{"compound": "Y2PdGa", "space_group": "P4/mmm", "system": "Al substituting for Ga, 1 in 8", "method": "DFT-r2SCAN", "electronic density of states near the Fermi level (within about 0.4 eV) [states/eV per atom]": 0.544}
{"compound": "LaLuO3", "space_group": "P3m1", "system": "(11-20) surface, 7.5 Å film", "method": "DFT-HSE06", "ionization potential [eV]": 5.1}
{"compound": "hcp barium", "system": "(10-10) facet, thickness t = 7.5 Å", "method": "HSE03", "workfunction [eV]": 2.4, "experiment": "Ba (Im-3m): work function 2.52 eV (thermionic)"}
{"compound": "Al2Au8Mg", "space_group": "C2/m", "system": "(001) facet, thickness t = 12.4 Å", "method": "DFT-PBEsol", "electronic density of states near the Fermi level (within about 0.2 eV) [states/eV per atom]": 0.271}
{"compound": "LaKSiS4", "space_group": "P21", "system": "substitutional lead impurity at the potassium site, substituted fraction x = 1/4", "method": "DFT-HSE06", "calculated widest band gap in the vicinity of the Fermi level [eV]": 2.282, "calculated gap between the highest occupied and lowest unoccupied levels [eV]": 0.956, "total magnetic moment per cell [μB]": 1, "largest on-site spin moment [μB]": 0.250}
{"compound": "AlIn2Zr", "space_group": "I4/mmm", "system": "(100) facet, thickness t = 4.1 Å", "method": "PET-OMat-S (machine-learned potential)", "specific surface energy [J/m²]": 1.1}
{"compound": "Tl2RbCsI4", "space_group": "P2/m", "system": "substitutional mercury impurity at the thallium site (site 1 of 2), substituted fraction x = 1/8", "method": "DFT-r2SCAN", "substitution energy [eV]": 1.8}
{"compound": "wurtzite-stannite MnCu2GeS4", "system": "neutral antisite germanium on the manganese sublattice, 32-atom cell, μ_i = μ_i(pure element)", "method": "DFT-r2SCAN", "defect formation enthalpy ΔH_f [eV]": 2.7}
{"compound": "NiPt6Co5", "space_group": "Immm", "method": "DFT-r2SCAN", "electronic density of states near the Fermi level (within about 0.4 eV) [states/eV per atom]": 0.837, "spin polarisation near the Fermi level [%]": -62.58, "largest on-site spin moment [μB]": 2.227}
{"compound": "Rh5Ni4", "space_group": "I4/mmm", "method": "PET-OMat-S (machine-learned potential)", "formation energy [eV per atom]": 0.0}
{"compound": "Sn2Ti3Zr3Si", "space_group": "P-62m", "system": "substitutional antimony impurity at the tin site, 16.7% Sb doping", "method": "DFT-r2SCAN", "lattice parameter a [Å]": 7.266, "lattice parameter c [Å]": 3.894, "avg. dopant–NN distance (9 neighbors) [Å]": 2.941, "change in cell volume per atom [%]": -0.187}
{"compound": "Ta2Mo", "space_group": "I4/mmm", "system": "neutral Ta-on-Mo antisite, 27-atom cell, Ta-rich", "method": "DFT-r2SCAN", "defect formation enthalpy ΔH_f [eV]": 0.2}